With r²SCAN+SOC, we obtain for Sc2HfVO (P4/mmm) (remark: not the ground state) a net moment of 0.37 μB per atom.